Calculated properties

compound & symmetry & system & functional & remark & result & lab value \\
\hline
Y2CoZn4Pb4 & #25 & +2% biaxial strain in the (010) plane & PBE & - & volume 22.9 Å³ per atom & - \\
Pt3Zn3SnSb & #25 & +1.5% biaxial strain in the (100) plane, other dimensions held & PBE & - & density of states within about 0.2 eV of the Fermi level 0.309 states/eV per atom; energy relative to the unstrained cell 5.344 meV/atom; mean in-plane stress, positive in tension 3.206 GPa & - \\
Sn2Pb6Se5Te3 & #6 & - & LDA & doubtful: it includes the strain energy of another functional's geometry & energy of formation -0.37 eV per atom & - \\
dolomite CaMgC2O6 & #148 & - & PBEsol & - & static permittivity 7.8 & static permittivity = 6.8 (dolomite) \\
Pb3GeSSe2Te & - & isolated sheet, +1.5% uniaxial strain along a shortest lattice vector, other dimensions held & PBE & doubtful & electron affinity 3.58 eV & - \\
PbBi2TiO6 & #25 & - & TPSS & - & hole mass (harmonic mean over directions) 1.120 m_e & - \\
MnFeNi6 & #225 & - & MEAM (force field) & without LO-TO splitting & top optical phonon 312 cm⁻¹ & - \\
CoPd & #187 & - & AM05 & - & volume 12.7 Å³ per atom & - \\